First-principles data

Crystal & Space group & Case & Functional & Remark & Result \\
\hline
amorphous InGaZnO4 & - & O atom (neighbours Zn at 1.93 Å (which has 4 O), Zn at 1.99 Å (4 O), Zn at 2.17 Å (4 O), In at 2.21 Å (4 O); 2.41 Å from the defect) at an O vacancy holding two H (charge +1; as two H on metals; the missing O was bonded to 2 In, 1 Ga and 1 Zn; nearest metals In at 2.1 Å, Zn at 2.2 Å, Ga at 2.3 Å, In at 2.7 Å and Zn at 3.1 Å) & r2SCAN & a learned potential made the glass; the structure isn't a minimum in HSE06; this form is never the stable one in HSE06 & atomic s spin population ρ$_{s}$ in the PAW sphere 0.006 electrons; n$_{p}$↑ − n$_{p}$↓ within the atomic PAW sphere 0.126 electrons \\
short-circuited SrRuO$_{3}$/PbTiO$_{3}$/SrRuO$_{3}$ (001) capacitor with a tetragonal P4mm film and RuO$_{2}$-terminated electrodes & - & 17 cation planes thick, ending in PbO, cubic perovskite SrRuO3 strained to fit the film, abrupt single-domain model & spin-polarized r²SCAN+rVV10 on geometries relaxed without spin & the same calculation in HSE06 missed its lab check; a band edge is near the Fermi level in r2SCAN+rVV10, so carriers may spill into the film & Φ$_{n}$ (P pointing away from the interface) 1.27 eV; electron barrier Φ$_{e}$ at the interface with positive bound polarization charge 0.01 eV; hole SBH at the interface on the tail side of the polarization vector 0.72 eV; hole injection barrier at the electrode to which the polarization points 1.98 eV \\
wurtzite GaN & P63mc & Se on N's site, charge +1, no free-carrier scattering, 1e20 defects/cm³ & r²SCAN + T-matrix and Boltzmann transport & this method missed its lab check on dopants that give free carriers; the defect's scattering is probably a little low & κ$_{L}$ (⊥ c, 300 K) 122 W/m-K; lattice thermal conductivity along the c axis at 300 K 123 W/m-K \\
wurtzite AlN with B on 4.17% of the cation sites and Y on 4.17% of the cation sites & - & stress-free, one quasi-random Al44B2Y2N48 cell & r²SCAN+rVV10 & - & mean Bader charge on Al atoms 2.50 e; mean Bader charge on B atoms 2.18 e; mean Bader charge on Y atoms 1.96 e; mean Bader charge on N atoms -2.46 e \\
the reaction CH3C(C)CH2* → CH3C(C)CH* + H* on Ru(10-15) & - & - & r²SCAN+rVV10//rev-vdW-DF2 & not checked against measurements & surface reaction energy ΔE, each adsorbate in its own cell -0.36 eV \\
SiO$_{2}$ & #152 & α-quartz structure, in biaxial tension in (0001), equal strains in the plane, free along its normal & RPBE & - & average in-plane true stress at 32% biaxial strain 44.4 GPa \\
unsupported ($\bar{1}$01) nanosheet comprising 8 cationic layers of m-Hf$_{0.5}$Zr$_{0.5}$O$_{2}$ (P21/c) & - & Hf and Zr in alternate planes, with 3 HF taken up on each face per 35 Å² cell & r²SCAN+rVV10 & not checked against measurements & average bond distance of surface fluorine coordinated by 1 cation 2.00 Å; average Bader charge of surface F bonded to 1 cation -0.75 e; mean surface M–(μ_2-F) bond distance 2.13 Å; average q$_{Bader}$ of surface F bound to 2 cations -0.75 e; mean surface M–(μ_3-O) bond distance 2.10 Å; average q$_{Bader}$ of surface O bound to 3 cations -1.30 e \\
Si(110), with one H on each top Si atom & - & etch step (*Si)(*SiH)SiF2 + HCl(g) → (*Si)SiClF2 + *SiH2 (HCl breaking the Si-Si chain bond; once the site has reacted with 1 HF), 1.25 nm² cell & HSE06-D3(BJ)//r²SCAN+rVV10 with a ωB97M-V cluster correction & not checked against measurements & reactant adsorption energy (negative if bound) -0.19 eV; ΔE$_{rxn}$ from isolated reactants to product -0.04 eV \\
otherwise H-terminated diamond (111) surface & - & reaction C2H2(g) → C2H2* (addition to dangling bonds; one C atom bonds to each site) at two neighbouring top atoms (bare C and bare C), 0.88 nm² cell & RPBE//r²SCAN+rVV10 & r2SCAN+rVV10 missed its lab check on barriers; a spin crossing wasn't calculated; a structure isn't fully relaxed; its electronic state is in doubt & ΔE$_{TS}$ with reactants at infinite separation as reference 0.32 eV \\
Ta(HBr)(NH$_{2}$)/ε-TaN(10$\bar{1}$1) (N-terminated surface) & - & - & optB88-vdW//rev-vdW-DF2 & the same calculation in rev-vdW-DF2 missed its lab check & formation energy ΔE$_{f}$ with respect to solid tantalum and gaseous HBr, NH$_{3}$ and H$_{2}$ -1.38 eV \\
monoclinic HfO$_{2}$ & #14 & complex formed by an O self-interstitial and an O self-interstitial, charge -1, spin 1/2, about C1 symmetry, nucleus: Hf with 7 O at 2.05 to 2.25 Å, 3.02 Å from the atom with the most spin & PBEsol on HSE06 geometries & this charge is never the stable one & Voronoi spin population of the atom -0.006 electrons \\
IrSi & Pnma & interstitial C, most stable site, C next to 3 Ir and 2 Si, C taken from diamond & RPBE on rescaled r²SCAN geometries & not checked against measurements & E$_{sol}$ (no ZPE) 2.35 eV \\
TaPt$_{3}$ & #59 & r2SCAN structure, axes a < c < b & r2SCAN & - & specific Sharvin conductance, (111) plane 0.472 ×10¹⁵ S/m² \\
2H-phase WSe$_{2}$ (P63/mmc) with 4.17% Ta-for-W substitution (dopant concentration 6.7×10²⁰ cm⁻³) & - & bulk layered crystal, periodic array of neutral dopants, at the undoped r2SCAN+rVV10 lattice, no spin-orbit coupling & LAK on r²SCAN+rVV10 geometries & not checked against measurements & energy of the conduction valley at 0.25 of the way from K to H relative to the band edge (undoped host) 0.262 eV; change on doping in the energy of the conduction valley at 0.25 of the way from K to H relative to the band edge 0.021 eV; depth of the valence valley at K below the valence band edge (undoped host) 0.222 eV; change on doping in the depth of the valence valley at K below the valence band edge -0.040 eV \\
gaseous Ru(C5Me5)2 & - & - & PBE0-D3(BJ) & - & electric dipole moment 0.00 D; highest occupied molecular orbital (HOMO) energy -5.50 eV; calculated ΔE$_{HOMO}$-LUMO 5.24 eV; ZPVE 1171.5 kJ/mol; S°(298 K) 662 J/(mol K); harmonic wavenumber of the most intense infrared absorption 3034 cm⁻¹ \\
O$_{2}$/α-Al$_{2}$O$_{3}$(0001) (clean surface) & - & coverage 0.73 per nm², intact & r²SCAN+rVV10 & - & shortest bond from adsorbate O to surface Al 2.15 Å; largest-magnitude change in O-O bond length on adsorption (signed) 0.003 Å \\
gaseous TiBr2 & - & name: titanium dibromide & ωB97M-V//ωB97X-D3(BJ) & a ground state's spin is unsure & anion energy change on optimisation from the neutral molecule's geometry 0.05 eV \\
amorphous Si$_{3}$N$_{4}$ film surface with NH$_{2}$ and NH site densities of 4.3 and 4.3 nm⁻², respectively & - & reaction [C5H7O2]* + TiCl4 → Cl* + [C5H7O2]TiCl3 at a full inhibitor layer of acetylacetone (enol) (bound by Hacac + NH2* → C5H7O2* + NH3; 3.4 per nm²), 1.16 nm² cell & rev-vdW-DF2//r²SCAN+rVV10 & not checked against measurements; a higher saddle may lie on the way; its edge-sharing tetrahedra may be unusually reactive; one patch of a glass that a learned potential made; the slab has a lower form & ΔE‡ relative to the separated reactants 2.50 eV; energy barrier with respect to the adsorbed state 3.42 eV \\
amorphous indium-gallium oxide (1:2 In:Ga) & - & In atom (neighbours O at 2.12, 2.15, 2.19, 2.20 and 2.35 Å; H at 1.97 Å; nearest metal Ga at 3.02 Å; 1.97 Å from the defect) at an O vacancy holding two H (charge 0; as two H on metals; the missing O was bonded to 1 In and 2 Ga; nearest metals Ga at 1.9 Å, In at 2.4 Å, In at 3.1 Å, Ga at 3.3 Å and Ga at 3.4 Å) & r2SCAN & not checked against measurements; a learned potential made the glass; includes a lasting rearrangement of the glass; with the core hole its sign may differ & initial-state contribution to the In 1s binding energy shift from the average over In atoms in the defect-free film -0.39 eV; initial-state In 1s core-level shift (CLS) from the same atom's binding energy in the pristine structure 0.11 eV \\
a-InGaZnO (In:Ga:Zn = 3:1:2) with one O atom replaced by N & - & mean over sites & HSE06 & a learned potential made the glass; not checked against measurements, and a related check on crystals missed; a single hole may be bound too weakly & donor ionization energy (+/0) 0.51 eV; (0/−) CTL below the CBM 0.58 eV; (+/0) CTL above the VBM 1.67 eV; acceptor ionization energy (0/−) 1.59 eV \\
As in place of one Nb atom 0.7 Å below the Si-terminated NbSi2(10-12) surface & - & As relaxes off the site & rev-vdW-DF2 & this method missed its lab check on pure metals; reference state: metastable, as a structure with a displaced host atom lies lower & E$_{seg}$ (vs. equivalent site 4.1 Å deep, negative when this site is preferred) -2.57 eV \\
outward diffusive transport of O at the mixed Ni–Si termination of NiSi(111) & - & axes b < a < c, 1.3 O atoms/nm², from its most stable site up to 2.15 Å deep to that on the surface & BEEF-vdW on rescaled rev-vdW-DF2 geometries & not checked against measurements; a host atom moved far off its site; metastable, as a structure with a displaced host atom lies over 1 eV lower; the saddle leads to a state with a displaced host atom & overall electronic energy barrier (w/o ZPVE) 0.08 eV \\
MoO(NH$_{2}$)Cl$_{2}$* → MoO(NH$_{2}$)Cl* + Cl* on the Mo/N-terminated β-Mo$_{2}$N(001) surface & - & - & RPBE//rev-vdW-DF2 & this method puts whole depositions too far uphill & surface reaction energy ΔE, each adsorbate in its own cell 0.30 eV \\
clean Si-Co-Si trilayer-terminated CoSi$_{2}$(111) & - & N atom (bonded to H and 2 C, and to Si of the surface) of intact adsorbed HNEt2, coverage 0.91 per nm² & r²SCAN ΔSCF on r²SCAN+rVV10 geometries & not checked against measurements & core-level N 1s binding-energy shift (relative to N bonded to H and 2 C in gaseous HNEt2, after adding the adsorbate-free surface's work function) 1.31 eV; initial-state part of the N 1s shift (relative to N bonded to H and 2 C in gaseous HNEt2, after adding the adsorbate-free surface's work function) 4.05 eV; final-state (screening) part of the N 1s shift (relative to N bonded to H and 2 C in gaseous HNEt2, after adding the adsorbate-free surface's work function) -2.74 eV \\